- KBrI6 (No. 12): HSE theoretical smallest direct gap 2.103 eV, hole mass (harmonic mean over directions) 1.641 m_e
- CoIr2Zr4 (No. 166): r²SCAN formation energy -0.69 eV per atom
- Ge2Bi2Te5 (P1): r²SCAN volume 33.6 Å³ per atom
- Ga2In3P4As (No. 119), at p = 6 GPa: GGA-PBEsol mean electron effective mass 0.10 electron masses
- ThS (No. 225): r²SCAN bulk modulus 123 GPa [experiment: bulk modulus 145 GPa (static compression)]
- C46H26Br6N8O12 (No. 2), at p = 3 GPa: vdW-DF2 (remark: doubtful) mean electron effective mass 4.24 electron masses
- CoI3 (No. 12), +1.6% axial strain in the [010] direction: rev-vdW-DF2 (remark: doubtful) mean electron effective mass 1.09 electron masses
- AcAgSeO6 (P312): r²SCAN reflectance at 589 nm 29.18 %, refractive index at 589 nm 1.494, extinction coefficient at 589 nm 1.489, refractive index at 193 nm 1.960, extinction coefficient at 193 nm 0.279
- ReNb8 (No. 139): r²SCAN density of states within about 0.2 eV of the Fermi level 1.088 states/eV per atom
- ZnN2O6 (No. 205), -2.4% axial strain in the [110] direction: HSE06@PBE theoretical band gap 5.48 eV
- ZrHf3Sb2As2 (No. 164), -1.5% biaxial strain parallel to (10-10): PET-OMAD-S (machine-learned potential) energy relative to the unstrained cell 4.869 meV/atom, mean in-plane stress, positive in tension -2.455 GPa
- Ta3Mo4 (I4/mmm): EAM (force field) (remark: without LO-TO splitting) highest zone-center phonon frequency 225 cm⁻¹